| Compound | Case | Functional | Remark | Highest filled level relative to the wurtzite phase's (aligned at the anions) [eV] | Lowest empty level relative to the wurtzite phase's (aligned at the anions) [eV] |
|---|---|---|---|---|---|
| magnesium and tin co-doped GaN, rocksalt phase, at 25% and 25% of the cation sites, respectively | zero pressure, one Ga24Mg12Sn12N48 SQS | HSE06 on r2SCAN+rVV10 geometries | not checked against measurements | -0.31 | 0.45 |
| rock salt GaN with Be on 4.17% of the cation sites and Hf on 4.17% of the cation sites | stress-free, one quasi-random Ga44Be2Hf2N48 cell | HSE06 on r2SCAN+rVV10 geometries | not checked against measurements | 0.14 | -1.09 |
| B3-type AlN with Y at 25% cation-site occupancy | zero pressure, one Al36Y12N48 SQS | HSE06 on r2SCAN+rVV10 geometries | not checked against measurements | -0.29 | -0.18 |